Simulation summary

Formula, Space group, System, Method, Remark, Result
clean Ir(111), -, "surface Ir atom (bonded to 9 Ir, and to W of the adsorbate; 0.1 Å above the adsorbate-free surface's top heavy atom) beside the adsorbed product of the step WCl5 → WCl4* + Cl*, θ = 0.98 nm⁻²", RPBE ΔSCF on r2SCAN+rVV10 geometries, "its lab check passed, but had no case like this; the product may have lower forms", Ir 4f7/2 core-level binding energy relative to E_F (calibrated against one experimental peak) 60.79 eV; Ir 4f7/2 CLS relative to the substrate component -0.02 eV
SiCl₄ on Co/Si-terminated CoSi(100) with 13.7 preadsorbed Si atoms per nm², -, slab area 1.17 × 10⁻¹⁴ cm² per cell, rev-vdW-DF2, -, Cl-Si bond length of the adsorbed species 2.04 Å
pristine (-111) facet of m-HfO₂, -, "B atom (bonded to 3 F, and to O of the surface) of intact adsorbed BF3, θ = 0.76 nm⁻²", r2SCAN ΔSCF on r2SCAN+rVV10 geometries, "its lab check passed, but had no case like this", binding energy E_b of the boron 1s level with respect to the vacuum level of the surface without adsorbates (calibrated to one measured line) 199.25 eV
Ti₃SiC₂, "P6₃/mmc, No. 194", "vacancy-mediated migration of Re, replacing silicon, with a silicon-site vacancy as its partner", r²SCAN, not checked against measurements; activation energies built on it missed their lab check, "in-plane migration barrier, (001) plane 1.12 eV; energy of the highest solute–vacancy exchange transition state above the lowest-energy solute–vacancy pair 1.12 eV"
GaAs, -, "V_As–O_As center, total magnetic moment 0 μB for q = 0 and 1 μB for q = -1", HSE06, one charge is never the lowest (negative U); the same atoms are lower as another defect; such energies were too low in their lab check, "vertical photoionisation energy for electron release from charge state -1 0.51 eV; vertical transition energy for radiative hole capture, initial charge state -1 0.84 eV"
[Cu(NH₃)(H₂O)₅]³⁺ in aqueous solution, -, spin-1 octahedral complex, ωB97M-V/SMD//B3LYP-D4 with 12 explicit outer waters, a structure keeps a stray imaginary mode, total IAO charge on the outer water molecules 0.87 e
"hydroxylated α-cristobalite SiO₂(101) (single silanols, 4.9 OH/nm²)", -, "Sb atom (in C2H7NSSb; bonded to N and S, and to O of the surface) of the adsorbed product of the step O-Sb(NMe2)2* + H2S → O-Sb(NMe2)(SH)* + HNMe2 (earlier: Sb(NMe2)3 binds at O-H and loses NMe2 as HNMe2), θ = 0.61 nm⁻²", PBEsol ΔSCF on r2SCAN+rVV10 geometries, "not checked against measurements; the product may have lower forms; less sure, as electrons probably drifted into a level that the hole pulls down", core-level Sb 3d5/2 binding-energy shift (relative to Sb bonded to 3 N in gaseous Sb(NMe2)3) 1.19 eV
perovskite BaZrO3 with 2 interstitial H and 1 Ba vacancy in 8 formula units, -, "lowest arrangement found, stress-free, space group Pmm2, pseudocubic axes a ≤ b ≤ c, single domain at 0 K and fixed strain", PBEsol, the same calculation in r2SCAN+rVV10 missed its lab check, ⟨ε_s⟩ 41.8; static dielectric constant along a 45.9; static dielectric constant along b 36.8; zero-frequency relative permittivity for E ∥ c 42.7
dimer-reconstructed Si(100)-(2×1) surface with each dimer atom capped by one I, -, "etch step (*Si)2(*SiI)SiI + Br(g) → (*Si)2SiIBr + *SiI• (Br• breaking the Si-Si dimer bond), periodic surface cell, 1.18 nm² in area", transition-state theory on RPBE//r2SCAN+rVV10, r2SCAN+rVV10 missed its lab check on barriers; includes the strain of a crowded layer; semilocal DFT tends to lower or remove radicals' barriers, log10(k/s⁻¹) from the adsorbed state at 25 °C -14.4; log10(k/s⁻¹) from the adsorbed state at 250 °C -3.2; log10(k/s⁻¹) from the adsorbed state at 600 °C 2.8
amorphous In-Ga oxide (In:Ga = 3:1), -, "In atom (with a share of the trapped electrons; neighbours O at 2.11, 2.17 and 2.19 Å; nearest metal In at 2.80 Å; 3.25 Å from the defect) at interstitial H (charge -1; as a hydroxyl; nearest metals In at 2.6 Å, In at 2.6 Å, In at 3.0 Å, In at 3.0 Å and Ga at 3.2 Å)", LAK on r2SCAN geometries, "such values missed their lab check, which had only other elements; a learned potential made the glass; it may ionize in a larger cell; metals trap two of the electrons, and in HSE06 such forms are almost never as stable as charge +1; includes a lasting rearrangement of the glass", ¹¹⁵In NQCC (C_Q) -341 MHz; η_Q 0.22
W_Ga+H near the a-SiO₂/a-InGaZnO₄ interface (model 2), -, distance from interface 1 into the amorphous InGaZnO₄: 1.8 Å, r²SCAN, one site in one model; one charge is only metastable; the glass itself may hold the carrier; the passivant doesn't stay bonded at the defect; includes a wider rearrangement of the stack; an unsure charge correction; not checked against measurements, (+4/+3) charge transition level above the VBM of amorphous InGaZnO₄ 2.29 eV; (+4/+2) charge transition level above the VBM of amorphous InGaZnO₄ 1.89 eV; (+2/+1) charge transition level above the VBM of amorphous InGaZnO₄ 2.26 eV
non-crystalline In–Ga–Zn oxide with [In]:[Ga]:[Zn] = 2:1:3, -, "O atom (bonded to 3 In and 1 Zn; 3.56 Å from the defect) at an O vacancy holding one H (charge +1; as H on metal; the missing O was bonded to 2 In and 2 Zn; nearest metals Zn at 2.0 Å, In at 2.3 Å, In at 2.3 Å, Zn at 3.0 Å and Zn at 3.1 Å)", LAK on r2SCAN geometries, such values missed their lab check; a learned potential made the glass, ¹⁷O C_Q 3.32 MHz